{"compound": "CH2CHNCH2 surface species on a NiAl(100) slab with aluminum termination", "method": "detailed balance with unit sticking on r2SCAN+rVV10//rev-vdW-DF2", "remark": "the same calculation in rev-vdW-DF2 missed its lab check on binding energies", "lg(k_des/s⁻¹) at T = 200 °C": -19.5, "lg(k_des/s⁻¹) at T = 300 °C": -12.8, "lg(k_des/s⁻¹) at T = 400 °C": -8.2}
{"compound": "Al(CH3CH(CH2)CH3)2(Me-amd) adsorbed on Al-terminated Ni2Al3(10-11)", "system": "Me-amd: N,N'-dimethylacetamidinate", "method": "detailed balance with unit sticking on rev-vdW-DF2", "remark": "this method missed its lab check on binding energies", "lg(k_des/s⁻¹) at T = 200 °C": -2.7, "lg(k_des/s⁻¹) at T = 300 °C": 1.6, "lg(k_des/s⁻¹) at T = 400 °C": 4.6}
{"compound": "adsorbed CHCNH2 on Co/Si-terminated CoSi2(110)", "method": "detailed balance with unit sticking on rev-vdW-DF2", "remark": "this method missed its lab check on binding energies", "lg(k_des/s⁻¹) at T = 200 °C": -11.7, "lg(k_des/s⁻¹) at T = 300 °C": -6.5, "lg(k_des/s⁻¹) at T = 400 °C": -2.8}